Calculated properties

Q: What does hybrid DFT (HSE06) give for Zn2ZrSn3O10 (Cm)?
A: The conduction-band effective mass is 0.33 m_e.

Task: estimate the DFT (r2SCAN) result for SrMg5Te2Se4 (C2).
Answer: conduction-band effective mass 0.36 m_e

Q: What does DFT (LDA) give for CdSnWO<sub>6</sub> (P4<sub>2</sub>nm, no. 102)?
A: The conduction-band effective mass is 0.73 m_e.

Task: estimate the mTASK result for YInSe<sub>3</sub> (R3m, no. 160).
Answer: conduction-band effective mass 0.25 m_e

Q: What does PBEsol+D3(BJ) give for Al<sub>4</sub>P<sub>2</sub>BiAs (I-4, no. 82)?
A: The conduction-band effective mass is 0.24 m_e.

Q: What does PBEsol+D3(BJ) give for a two-dimensional structure of ordered In<sub>0.25</sub>Ga<sub>0.75</sub>Se (P2/m, no. 10) (1 layer)?
A: The conduction-band effective mass is 0.15 m_e.

Q: What does rev-vdW-DF2 give for ZrS<sub>2</sub>Br<sub>2</sub> (P-1, no. 2) (remark: doubtful)?
A: The conduction-band effective mass is 2.38 m_e.

Task: estimate the MS1 result for Be3Zn2CdSe3Te3 (P31m).
Answer: conduction-band effective mass 0.17 m_e

Q: What does rev-vdW-DF2 give for SiSbSe3 (R-3)?
A: The conduction-band effective mass is 0.13 m_e.

Q: What does SOGGA give for Sr<sub>2</sub>La<sub>2</sub>O<sub>5</sub> (Cmce, no. 64)?
A: The conduction-band effective mass is 1.23 m_e.

Task: estimate the optB88-vdW result for CdZn3Te4 (Pmm2).
Answer: conduction-band effective mass 0.07 m_e

Task: estimate the mTASK result for ordered Na<sub>0.5</sub>Li<sub>0.5</sub>In<sub>0.5</sub>Ga<sub>0.5</sub>S<sub>2</sub> (I-4, no. 82).
Answer: conduction-band effective mass 0.71 m_e

Task: estimate the HSE12 result for a sheet of GeGaSbSe (P3m1) (1 layer).
Answer: conduction-band effective mass 0.17 m_e

Task: estimate the DFT-PBEsol result for Li<sub>2</sub>PbGeSe<sub>4</sub> (I-42m, no. 121) (remark: doubtful).
Answer: conduction-band effective mass 0.32 m_e

Q: What does DFT (r2SCAN) give for Al<sub>2</sub>V<sub>2</sub>O<sub>7</sub> (C2/c, no. 15) (remark: doubtful)?
A: The conduction-band effective mass is 4.14 m_e.

Task: estimate the DFT (r2SCAN) result for CaPdO<sub>3</sub> (P6<sub>3</sub>22, no. 182) (remark: doubtful).
Answer: conduction-band effective mass 2.07 m_e

Q: What does DFT-PBEsol give for ordered Sr<sub>1.5</sub>Ca<sub>0.5</sub>Cd<sub>2</sub>P<sub>3</sub> (Cm, no. 8)?
A: The conduction-band effective mass is 0.21 m_e.

Task: estimate the DFT (LDA) result for K<sub>2</sub>HF (R-3m, no. 166).
Answer: conduction-band effective mass 0.54 m_e

Q: What does HISS give for Ca<sub>2</sub>OCl<sub>2</sub> (P-3m1, no. 164)?
A: The conduction-band effective mass is 0.81 m_e.

Q: What does DFT (LDA) give for Ag<sub>3</sub>TeSe<sub>2</sub>SF (Cm, no. 8)?
A: The conduction-band effective mass is 0.38 m_e.

Task: estimate the HSE06+D3(BJ) result for a two-dimensional structure of InGaSe<sub>3</sub> (C2/m, no. 12) (1 layer).
Answer: conduction-band effective mass 0.27 m_e

Task: estimate the DFT (r2SCAN) result for CsRhSe<sub>2</sub> (R-3m, no. 166) (remark: doubtful).
Answer: conduction-band effective mass 0.33 m_e

Task: estimate the WC result for ordered Cs<sub>1.5</sub>K<sub>0.25</sub>Na<sub>0.25</sub>S (I-42m, no. 121).
Answer: conduction-band effective mass 0.35 m_e

Task: estimate the mTASK result for Mg2CdS2Se (Cmc21).
Answer: conduction-band effective mass 0.38 m_e

Q: What does rVV10 give for a two-dimensional structure of Ca<sub>2</sub>CdI<sub>6</sub> (P-31m, no. 162) (2 layers) (remark: doubtful)?
A: The conduction-band effective mass is 0.46 m_e.

Q: What does DFT (r2SCAN) give for Ba2Ca2Bi2S (Fmmm)?
A: The conduction-band effective mass is 0.23 m_e.

Q: What does DFT (r2SCAN) give for Cd<sub>3</sub>SnSe<sub>4</sub> (I-42m, no. 121) (remark: doubtful)?
A: The conduction-band effective mass is 0.80 m_e.

Task: estimate the HISS result for InSbSe (Pm, no. 6).
Answer: conduction-band effective mass 0.33 m_e

Q: What does r2SCAN+rVV10 give for Sr<sub>2</sub>MnTeO<sub>6</sub> (I4/m, no. 87) (remark: not the ground state)?
A: The conduction-band effective mass is 0.42 m_e.

Task: estimate the DFT (r2SCAN) result for CuAgNb<sub>2</sub>O<sub>6</sub> (P2<sub>1</sub>, no. 4) (remark: doubtful).
Answer: conduction-band effective mass 0.80 m_e

Q: What does LAK give for HfSe<sub>2</sub> (Pca2<sub>1</sub>, no. 29)?
A: The conduction-band effective mass is 0.97 m_e.

Task: estimate the DFT-PBEsol result for BeCdGe<sub>2</sub>As<sub>4</sub> (I-4, no. 82) (remark: doubtful).
Answer: conduction-band effective mass 0.20 m_e